Compound  Symmetry  System  Theory  Remark  Result
a-In-Ga-O (cation ratio In:Ga = 1:5)  -  Ga atom (bonded to 4 O; 2.83 Å from the defect) at interstitial H (charge -1; as a hydroxyl; nearest metals Ga at 2.3 Å, Ga at 2.6 Å, In at 2.7 Å, Ga at 2.8 Å and Ga at 3.1 Å)  HSE06 on r2SCAN geometries  such values missed their lab check; a learned potential made the glass; metals trap two of the electrons, and in HSE06 such forms are almost never as stable as charge +1  quadrupole coupling C_Q of ⁷¹Ga 7.4 MHz
monoclinic HfO₂  P2₁/c  Ba_Hf-W_Hf pair, charge +1, spin 1/2, about C1 symmetry, nucleus: Hf with 7 O at 2.00 to 2.79 Å, 2.79 Å from the atom with the most spin  PBEsol on HSE06 geometries  a lower, rearranged state exists; the isotropic part lacks core polarization  isotropic ¹⁷⁷Hf hyperfine coupling a -11.4 MHz; axial ¹⁷⁷Hf hyperfine coupling b (A∥ = a + 2b) 0.05 MHz
gaseous Hf(NCO)3  -  name: tris(isocyanato)hafnium  binary-encounter-Bethe (BEB) theory on G0W0 levels//ωB97X-D3(BJ)  not checked against measurements  total electron-impact ionization cross section at 8 eV 0.0397 Å²; total electron-impact ionization cross section at 10 eV 0.328 Å²; total electron-impact ionization cross section at 12 eV 0.733 Å²; total electron-impact ionization cross section at 15 eV 2.30 Å²; total electron-impact ionization cross section at 20 eV 5.61 Å²; total electron-impact ionization cross section at 30 eV 11.0 Å²
nickel adatom on aluminum (100)  -  -  RPBE  the same calculation in r2SCAN+rVV10 missed its lab check on barriers; the adatom is metastable, as it's lower once it enters or rearranges the surface  hopping diffusion barrier in the easiest direction 0.360 eV
reaction Sc(Me-amd)2* → Sc(Me-amd)* + Me-amd* on Sc/Si-terminated ScSi(010) (axes c < a < b)  -  Me-amd: N,N'-dimethylacetamidinate  rev-vdW-DF2  this method missed its lab check; the saddle has no imaginary mode on a rigid slab; the barrier may be too low, as DFT didn't follow the whole path; the saddle is mainly another motion than the bond's breaking  activation barrier from the adsorbed reactant 2.51 eV
the reaction CH2C(OH)CHCO* → CH2C(O)CHCO* + H* on Pt(111)  -  -  r2SCAN+rVV10//rev-vdW-DF2  not checked against measurements  reaction energy (each species adsorbed separately) 0.01 eV
protolysis reaction HfCl₄(g) + (CH₃)₃CNH₂(g) → Hf((CH₃)₃CNH)Cl₃(g) + HCl(g)  -  -  ωB97X-D3(BJ)  -  activation entropy at 298 K and 1 bar (from separated reactants, singlet path) -161.4 J/(mol K); zero-point contribution to the activation enthalpy (from separated reactants, singlet path) -8.7 kJ/mol
TiO₂ in non-crystalline form  -  reaction Ti-O + CH3OH → Ti-OCH3 + H-O of one molecule with one Ti-O bond, at one 1.96 Å bond picked as typical, with the attacked Ti bonded to 6 O, and the leaving O to 3 Ti at angles of 99° and 102° to the bond  r2SCAN+rVV10  barely checked against measurements; a learned potential made the glass; other bonds change too; probably about 0.2 eV too low, to judge by coupled cluster on molecules; the search is unsure in glasses with a metal; includes the molecule's move from another atom, where it may react more easily; the attacked bond doesn't fully break  activation barrier (from the molecule's lowest state beside the bond) 3.75 eV
dissociation of adsorbed O₃ into adsorbed O₂ and O on PF₃-precovered Ru(0001) (2.9 PF₃ per nm²)  -  1.02 nm² cell  harmonic transition-state theory on optB88-vdW//rev-vdW-DF2  the same calculation in rev-vdW-DF2 missed its lab check on clean surfaces' barriers; no saddle was found on the path  log10 of the reaction probability per collision from the gas (300 °C, if the layer doesn't block it) -0.4
bixbyite In₂O₃  -  point defect Rh_In, on the In site with 6 O neighbours at a mean 2.18 Å, net spin 1 μB at charge +1 and 0 μB at charge 0  HSE  such values missed their lab check  relaxation energy (charge +1, from the geometry of charge 0) 0.66 eV; Huang Rhys factor (charge +1, from the geometry of charge 0) 12; effective phonon energy (charge +1, along the +1/0 configuration coordinate) 48 meV; relaxation energy (charge 0, from the geometry of charge +1) 0.69 eV; Huang Rhys factor (charge 0, from the geometry of charge +1) 13; effective phonon energy (charge 0, along the +1/0 configuration coordinate) 47 meV
F diffusion along the Σ9 (114)[1-10] symmetric tilt grain boundary in fcc Rh  -  -  GGA-PBEsol  the same calculation in r2SCAN missed its lab check  activation energy including any defect formation (along [1-10]) 1.12 eV; activation energy including any defect formation (along [22-1]) 2.45 eV; activation energy in the easiest direction minus the bulk's -1.34 eV; activation energy in the easiest direction minus the bulk's, plus the segregation energy -2.22 eV
complex of Nb(CH₃)₃Cl₂ with atomic oxygen that precedes the gas-phase abstraction yielding Nb(CH₂)(CH₃)₂Cl₂ and OH  -  triplet  r2SCAN-D4//ωB97X-D3(BJ)  not checked against measurements  enthalpy at 298 K relative to the separated reactants -333.4 kJ/mol
hafnon (HfSiO₄)  -  F_O-Y_Hf pair, charge -1, spin 1/2, about Cs symmetry, nucleus: O with 1 Si at 1.64 Å and 2 Hf at 2.12 to 2.18 Å, 2.88 Å from the atom with the most spin  PBEsol on HSE06 geometries  this charge is never the stable one  isotropic ¹⁷O hyperfine coupling a -64.7 MHz; axial ¹⁷O hyperfine coupling b (A∥ = a + 2b) -7.11 MHz; quadrupole coupling eQVzz/h of ¹⁷O -2.43 MHz; net spin on the atom (in its Voronoi cell) 0.067 electrons
aqueous-phase hydrolysis of the Ge-O linkage by water in the Ge(OH)₃-OGe(OH)₃ cluster representing GeO₂  -  6 further explicit waters, in pure water, associative path  ωB97M-V/C-PCM//B3LYP-D4  this method missed its lab check; in ωB97M-V/SMD it lies below a neighboring minimum, so is no barrier from that side  Gibbs energy of the second transition state relative to the separated reactants (H transfer, 25 °C) 32.0 kJ/mol; Gibbs energy of the third transition state relative to the separated reactants (H transfer, 25 °C) 33.6 kJ/mol
cleavage of the Si-N bond in Si(NHSiH₃)(NH₂)₂-NHSiH₃ (Si3N4 cluster model) by aqueous HF in the presence of HCl  -  3 further explicit waters, etchant at 1 mol/L, its parts already together, an alternative to the lowest path found, associative path  ωB97M-V/SMD//B3LYP-D4  this method missed its lab check; ωB97M-V's Si-N barriers are far below those from measured etch rates  Gibbs energy barrier at 25 °C (largest rise from the reactants or any minimum reached first) 31.7 kJ/mol
reaction SiH₂I₂* → SiHI₂* + H* on Si-terminated MnP-type RhSi(011) (axes b < a < c) precovered with 10.1 F per nm²  -  1.58 nm² cell  harmonic transition-state theory on r2SCAN+rVV10//rev-vdW-DF2  the same calculation in rev-vdW-DF2 missed its lab check on clean surfaces' barriers; the layer has a lower arrangement that the search missed; the barrier may be too high, as the path starts above the reactants' lowest state; the surface itself rearranges; counts from the reactant's rearranged layer; the top may be too high, as its layer is in a higher form than the reactant's; may include a further rebuilding of the surface  log10 of the reaction probability per collision from the gas (300 °C, if the layer doesn't block it) -13.3
alpha-Al₂O₃  R-3c  point defect Nᵢ, net spin 1 μB at charge 0 and 0 μB at charge -1, in a metastable form at charge -1  HSE06 + one-dimensional multiphonon theory  such values missed their lab check badly, and real capture can be far faster  direct multiphonon capture cross-section at 300 K (electron capture at charge 0) 1.9e-23 cm²; direct multiphonon capture cross-section at 150 K (electron capture at charge 0) 8.4e-24 cm²; direct multiphonon capture cross-section at 450 K (electron capture at charge 0) 9.8e-23 cm²; direct multiphonon capture coefficient at 300 K (electron capture at charge 0) 3.6e-16 cm³/s; activation energy of the capture cross-section near 300 K (electron capture at charge 0) 0.07 eV
C  Fd-3m  Sc on C's site, charge -1  r2SCAN + T-matrix  not checked against measurements  lowest resonant phonon-scattering frequency (sharp or broad, from the scattering phase shifts) 4.9 THz
Ga_i in Si-rich a-SiN:H with 13 at.% H  -  charge +1, Fermi level at mid-gap, mean over cells' lowest sites  DD-PBE0 on r2SCAN geometries  not checked against measurements; the glass is a bond-switching model  solution energy (against a free Ga atom) -1.32 eV
SiH₂Cl₂* dissociating to SiH₂Cl* + Cl* on Co/Si-terminated CoSi(100) at 3.2 Me-amd/nm²  -  1.56 nm² cell, Me-amd: N,N'-dimethylacetamidinate  rev-vdW-DF2  this method missed its lab check on clean surfaces' barriers; the layer has a lower arrangement that the search missed; any barrier to entering the layer is left out  energy of the transition state relative to the gas-phase reactant -0.07 eV
low quartz (SiO₂)  -  C_O-Hf_Si pair, in its lowest form at each charge  HSE  the pair may not be bound; the supercell may bias an open shell's anisotropy; not checked against measurements  lowest principal value of the elastic dipole (positive if it expands the crystal) (charge 0) -0.2 eV; middle principal value of the elastic dipole (positive if it expands the crystal) (charge 0) 6.0 eV; highest principal value of the elastic dipole (positive if it expands the crystal) (charge 0) 13.9 eV
cluster of 3 Co atoms on the clean (100) surface of distorted cubic TaN  -  lowest form found, unreacted with the surface  GGA-PBEsol  the same calculation in r2SCAN+rVV10 missed its lab check; the intact adatom is only metastable; a soft, vacancy-free slab, unlike the real crystal  binding energy per atom against isolated adatoms (positive if bound) 0.52 eV; energy to detach one atom as an isolated adatom 0.72 eV
gallium vacancy near the interface of HfO₂ with the (110) surface of GaAs  -  7.1 Å into the GaAs from interface 2, the lower (110) face of GaAs against HfO2, at a site bonded to 4 As  HSE  one site in one model; a metastable level; the defect moves or rebonds away from this site; this method missed its lab check  vertical level above valence band of GaAs (charge +1 to 0) 1.34 eV; relaxation energy after the vertical transition (charge +1 to 0) 0.50 eV; vertical level above valence band of GaAs (charge 0 to +1) 0.42 eV; relaxation energy after the vertical transition (charge 0 to +1) 0.41 eV; mass-weighted displacement ΔQ between the charge states (+1/0) 5.8 amu^½ Å
clean (10-10) surface of wurtzite ZnO  -  surface Zn atom (bonded to 2 O, and to Cl of the adsorbate; 0.1 Å above the adsorbate-free surface's top heavy atom) beside the adsorbed product of the step TiCl3* → TiCl2* + Cl* (earlier: TiCl4 dissociates at its bond to Cl), coverage 0.75 per nm²  PBEsol ΔSCF on r2SCAN+rVV10 geometries  its lab check passed, but had no case like this; its calibration, in a metal, may not carry over; the product may have lower forms  core-level Zn 2p3/2 binding energy (from the vacuum level of the adsorbate-free surface, calibrated to one measured line) 1027.44 eV
clean (110) surface of copper  -  surface Cu atom (bonded to H and 7 Cu; level with the adsorbate-free surface's top heavy atom; one of 2 alike) beside the adsorbed product of the step N2H4 → NHNH2* + H* (N2H4 dissociates at a bond to H), coverage 0.93 per nm²  r2SCAN on r2SCAN+rVV10 geometries  the product may have lower forms  Bader charge of Cu (ground state) 0.08 e; Bader charge of Cu (with the core hole, counting its charge) 0.53 e
Si-Ge bond breaking by HF(aq) in SiGe modeled as a SiH₂(GeH₃)-GeH₃ cluster  -  1 further explicit water, etchant at 1 mol/L, associative path  DLPNO-CCSD(T)/CBS//B3LYP-D4 plus ωB97M-V/SMD solvation  this method missed its lab check  Gibbs energy of the reactant complex relative to the separated reactants (25 °C) 29.4 kJ/mol; Gibbs energy of the intermediate relative to the separated reactants (adduct, 25 °C) 141.5 kJ/mol; Gibbs energy of the second transition state relative to the separated reactants (Si-Ge breaks and H transfer, 25 °C) 145.7 kJ/mol
Ni(acac)2 adsorbed on Al/Ni-terminated NiAl(110) precovered with 4.9 C2H5 per nm²  -  1.64 nm² cell, acac: acetylacetonate  rev-vdW-DF2  this method missed its lab check on clean surfaces  adsorption energy (negative if bound) -0.75 eV
Si  -  As_Si-Zn_Si pair, net spin 1 μB at charge 0 and 0 μB at charge -1  HSE  -  mass-weighted displacement ΔQ between the charge states (0/-1) 1.36 amu^½ Å; largest displacement of an atom between the charge states (0/-1) 0.08 Å
GaN(10-10), with one F on each top Ga and one H on each top N  -  Cl atom (in Cl4Hf; bonded to Hf, and to Ga of the surface; accepting an H bond from N) of reacted HfCl4 (turned into Cl4FHf (with F from the slab, on F and Ga)), coverage 1.01 per nm²  PBEsol ΔSCF on r2SCAN+rVV10 geometries  its lab check passed, but had no case like this; other products may be lower  core-level Cl 2p3/2 binding energy (from the vacuum level of the adsorbate-free surface, calibrated to one measured line) 205.29 eV
SiO₂/Si(001)  -  added C atom (bonded to 3 H at 1.09 Å and 1 Si at 1.83 Å; 2.7 Å into the amorphous SiO2 from the interface) at a Si dangling bond (backed by three O) with added CH3 (charge 0; 2.8 Å into the amorphous SiO2 from the interface) in a stack  r2SCAN ΔSCF on HSE06 geometries  atoms' shifts narrowly missed their lab check; one small model of the interface  core-level C 1s binding energy (from the valence band maximum of Si, calibrated to one measured line) 283.75 eV
clean (111) surface of iridium  -  loss peak (mostly the antisymmetric deformation of CH3 bonded to Si) in the infrared difference spectrum (after less before, reacting groups only, field normal to the surface, 20 cm-1 line width) of the step Cl* + SiMe3* → SiMe3Cl (earlier: SiMe3Cl dissociates at its bond to Cl), 1.0 nm² cell  r2SCAN+rVV10  such values missed their lab check in r2SCAN+rVV10; the product may have lower forms  harmonic wavenumber 1430 cm-1
F-precovered (14.5 atoms/nm²) Si termination of tetragonal MoSi₂(112) with one I adatom added  -  1.24 nm² cell  rev-vdW-DF2  the surface itself rearranges; the layer rearranges into a higher form than its reference, and a lower one may exist; the layer has a lower arrangement that the search missed; may include a further rebuilding of the surface  shortest bond from adsorbate I to surface Si 2.47 Å